Simulation summary

Crystal	Case	Method	Remark	Result
hydroxylated (0001) surface of α-Al2O3 with a bridging OH density of 15.3 nm⁻²	Al atom (in CH4Al; bonded to H and C, and to 2 O of the surface) of reacted AlMe (turned into CH4Al (with H from the slab, on O)), at a coverage of 0.73/nm²	r²SCAN ΔSCF on r²SCAN+rVV10 geometries	not checked against measurements; other products may be lower	core-level Al 2p3/2 binding-energy shift (relative to Al bonded to C in gaseous AlMe) -3.34 eV; initial-state part of the Al 2p3/2 shift (relative to Al bonded to C in gaseous AlMe) -1.87 eV; final-state (screening) part of the Al 2p3/2 shift (relative to Al bonded to C in gaseous AlMe) -1.47 eV
clean NiAl(110)	surface Al atom (bonded to 6 Ni and 3 Al, and to Cl of the adsorbate; 0.1 Å above the adsorbate-free surface's top heavy atom; one of 4 alike) beside intact adsorbed SnCl4, at a coverage of 1.08/nm²	r²SCAN ΔSCF on r²SCAN+rVV10 geometries	its lab check passed, but had no case like this; partly dissociated, with a bond stretched by over 18%; at best metastable, as a reacted form is lower	ΔBE(Al 2p3/2) vs. the substrate peak 0.33 eV; Al 2p3/2 BE shift from the substrate line (initial-state part only) 0.41 eV; final-state component of the Al 2p3/2 CLS (referenced to the substrate line) -0.08 eV